Calculated properties

| Crystal | Symmetry | System | Functional | Remark | Result |
|---|---|---|---|---|---|
| NaCl-type indium monophosphide | - | - | PBEsol+SOC | - | density of states within about 0.2 eV of the Fermi energy 0.542 states/eV per atom; ⟨vF⟩ 7.371 10⁵ m/s |
| TaVPd | P4mm | - | DFT-PBEsol | - | density of states within about 0.2 eV of the Fermi energy 0.906 states/eV per atom |
| In2Ni3As | R-3m | constrained to the Mg2Ni3As lattice | AM05 | - | density of states within about 0.2 eV of the Fermi energy 0.497 states/eV per atom |
| gray arsenic | - | +3% [11-20] uniaxial strain | BLYP | doubtful: the k-mesh, or the interpolation on it, may be too coarse | density of states within about 0.2 eV of the Fermi energy 0.084 states/eV per atom |
| NaCl-type zinc monosulfide | - | (001)-plane biaxial strain: -2.4%, cell clamped out of plane | DFT-PBEsol | - | density of states within about 0.2 eV of the Fermi energy 0.212 states/eV per atom; ⟨vF⟩ 3.843 10⁵ m/s; elastic strain energy 14.97 meV/atom; half-trace of the in-plane stress tensor (compression negative) -6.404 GPa |
| Cu7Sn3 | C2/m | -1.5% [001] uniaxial strain | DFT-HSE06 | - | density of states within about 0.2 eV of the Fermi energy 0.250 states/eV per atom |
| Nb2CoNiSi4 | Pm | - | optPBE-vdW | - | density of states within about 0.2 eV of the Fermi energy 0.425 states/eV per atom |
| SnGe4C | Cm | -0.5% [001] uniaxial strain | LAK | - | density of states within about 0.2 eV of the Fermi energy 0.083 states/eV per atom |
| Nb6NiGa | Pm-3 | - | DFT-PBEsol | - | density of states within about 0.2 eV of the Fermi energy 1.416 states/eV per atom |
| ZrCoNi | Cmcm | constrained to the TaCoNi lattice | optB88-vdW | - | density of states within about 0.2 eV of the Fermi energy 0.791 states/eV per atom |
| Cd3SeTe2 | Immm | - | DFT-r2SCAN | - | density of states within about 0.2 eV of the Fermi energy 0.258 states/eV per atom |
| PdTl2F5 | P4/mmm | - | vdW-DF-cx | - | density of states within about 0.2 eV of the Fermi energy 0.067 states/eV per atom |
| VRu2HfN4 | P3m1 | constrained to the VRu2MoN4 lattice | DFT-PBEsol | - | density of states within about 0.2 eV of the Fermi energy 0.530 states/eV per atom |
| CrB-type niobium monoboride | - | (001)-plane biaxial strain: +2.25%, cell clamped out of plane | rSCAN | - | density of states within about 0.2 eV of the Fermi energy 0.251 states/eV per atom; ⟨vF⟩ 5.753 10⁵ m/s; elastic strain energy 21.94 meV/atom; half-trace of the in-plane stress tensor (compression negative) 13.15 GPa |
| indium telluride chloride | C2/m | constrained to the RhTeCl lattice | rev-vdW-DF2 | - | density of states within about 0.2 eV of the Fermi energy 0.173 states/eV per atom |
| Ni3S | C2/m | - | SOGGA | - | density of states within about 0.2 eV of the Fermi energy 0.933 states/eV per atom |
| Ta3Ag | Cmmm | at 8 GPa | r2SCAN+rVV10 | - | density of states within about 0.2 eV of the Fermi energy 0.743 states/eV per atom; ⟨vF⟩ 4.294 10⁵ m/s |
| RePtS2Se2 | Cm | constrained to the TaPtS2Se2 lattice | optB88-vdW | - | density of states within about 0.2 eV of the Fermi energy 0.668 states/eV per atom |
| SrPtPb | P-6m2 | - | SCAN+rVV10 | - | density of states within about 0.2 eV of the Fermi energy 0.520 states/eV per atom; ⟨vF⟩ 6.366 10⁵ m/s |
| ZrFeCo4 | F-43m | - | DFT-r2SCAN | - | density of states within about 0.2 eV of the Fermi energy 0.760 states/eV per atom; spin polarisation in the vicinity of the Fermi level -47.36 %; largest local magnetic moment (spin contribution) 3.084 Bohr magnetons |
| Mn3Al | P6_3/mmc | constrained to the Mn3Ga lattice | MS-PBEl | - | density of states within about 0.2 eV of the Fermi energy 0.865 states/eV per atom; spin polarisation in the vicinity of the Fermi level 0.00 %; largest local magnetic moment (spin contribution) 1.853 Bohr magnetons |
| In4SSe3Te2 | R3m | - | TASK | - | density of states within about 0.2 eV of the Fermi energy 0.099 states/eV per atom |
| Ni3In2 | P-3m1 | - | DFT-r2SCAN | - | density of states within about 0.2 eV of the Fermi energy 0.791 states/eV per atom |
| ErV2 | P6/mmm | - | DFT-PBEsol | doubtful | density of states within about 0.2 eV of the Fermi energy 2.194 states/eV per atom |
| V2RuPt3Si4 | P-4m2 | external pressure of 15 GPa | r2SCAN+SOC | - | density of states within about 0.2 eV of the Fermi energy 0.431 states/eV per atom; largest local magnetic moment (spin contribution) 1.621 Bohr magnetons; max. abs. orbital moment on a single atom 0.008 Bohr magnetons |
| La2Ir3GaSi4 | P-4m2 | at 6 GPa | DFT-PBEsol | - | density of states within about 0.2 eV of the Fermi energy 0.634 states/eV per atom |
| NbIr | P4/mmm | - | DFT-r2SCAN | - | density of states within about 0.2 eV of the Fermi energy 0.776 states/eV per atom; ⟨vF⟩ 6.415 10⁵ m/s |
| cubic BaFeO3 | Pm-3m | -1.2% [001] uniaxial strain | TM | - | density of states within about 0.2 eV of the Fermi energy 0.230 states/eV per atom; spin polarisation in the vicinity of the Fermi level -18.94 %; largest local magnetic moment (spin contribution) 2.927 Bohr magnetons; elastic strain energy 1.205 meV/atom; σ_uniaxial (tensile > 0) -2.563 GPa |
| Ca2Au4GaGe3 | P-4m2 | external pressure of 8 GPa | DFT-HSE06 | doubtful: the average over energy may be far from the value at the Fermi level itself, and can even change the other way | density of states within about 0.2 eV of the Fermi energy 0.287 states/eV per atom |
| PdFe2CoNi | P4mm | - | DFT-r2SCAN | - | density of states within about 0.2 eV of the Fermi energy 0.652 states/eV per atom; spin polarisation in the vicinity of the Fermi level -57.18 %; largest local magnetic moment (spin contribution) 3.197 Bohr magnetons |
| Sc4Bi2PSe | P4/mmm | - | DFT-HSE06 | - | density of states within about 0.2 eV of the Fermi energy 0.241 states/eV per atom; GH 48.41 GPa; Young's modulus (Voigt–Reuss–Hill average) 120.3 GPa; stiffness matrix element C11 176.8 GPa; stiffness matrix element C12 27.85 GPa; stiffness matrix element C13 29.23 GPa |
| Hf2Cu2PbSiAs2 | P-4m2 | on the lattice of Hf2Cu2GeSiAs2 | r2SCAN+SOC | - | density of states within about 0.2 eV of the Fermi energy 0.135 states/eV per atom |